Simulation summary

## FeSi-type RuSi (space group #198), -0.75% uniaxial strain along [001]
PBE results
energy relative to the unstrained cell: 0.456 meV/atom
uniaxial stress, positive in tension: -1.349 GPa

## InS, two-dimensional crystal, +1.5% uniaxial strain in its plane, at right angles to a shortest lattice vector, other dimensions held
PBEsol results
energy relative to the unstrained cell: 0.965 meV/atom
uniaxial stress, positive in tension: 0.928 N/m

## Hg2SeTe (space group P-4m2), -4.5% uniaxial strain along [001], other dimensions held
PBE results
energy relative to the unstrained cell: 11.18 meV/atom
uniaxial stress, positive in tension: -2.248 GPa

## HgZnSiSe<sub>2</sub>S<sub>2</sub> (space group #81), -3% biaxial strain in the (110) plane
PBEsol results
energy relative to the unstrained cell: 12.83 meV/atom
mean in-plane stress, positive in tension: -2.953 GPa

## NaSn<sub>3</sub> (space group #221), +2.4% uniaxial strain along [001], other dimensions held
MACE-MPA-0 (machine-learned potential) results
energy relative to the unstrained cell: 2.537 meV/atom
uniaxial stress, positive in tension: 1.237 GPa

## NbWS3Se (space group P3m1), +1.2% biaxial strain in the (0001) plane
PBE+D3(BJ) results
energy relative to the unstrained cell: 3.853 meV/atom
mean in-plane stress, positive in tension: 2.869 GPa

## ZrBeSi (space group #194), -3% biaxial strain in the (11-20) plane
PET-MAD-S 1.6 (machine-learned potential) results
energy relative to the unstrained cell: 24.97 meV/atom
mean in-plane stress, positive in tension: -9.796 GPa

## Ga<sub>2</sub>AlAs<sub>3</sub> (space group #44), -1.6% biaxial strain in the (001) plane
GFN1-xTB (tight binding) results
energy relative to the unstrained cell: 3.235 meV/atom
mean in-plane stress, positive in tension: -1.434 GPa

## IrNi3Ge2Si2 (space group Pm), +3% biaxial strain in the (100) plane
PET-OMat-S (machine-learned potential) results
energy relative to the unstrained cell: 13.30 meV/atom
mean in-plane stress, positive in tension: 5.048 GPa

## rutile CoF<sub>2</sub>, +2.25% shear strain between [100] and [001]
MACE-MPA-0 (machine-learned potential) results
energy relative to the unstrained cell: 0.540 meV/atom
shear stress: 0.616 GPa

## rutile (TiO<sub>2</sub>), +0.75% biaxial strain in the (001) plane
WC results
energy relative to the unstrained cell: 1.331 meV/atom
mean in-plane stress, positive in tension: 2.701 GPa

## GaAlO<sub>3</sub> (space group #161), -3% biaxial strain in the (0001) plane, other dimensions held
PET-OMat-S (machine-learned potential) results
energy relative to the unstrained cell: 30.96 meV/atom
mean in-plane stress, positive in tension: -18.89 GPa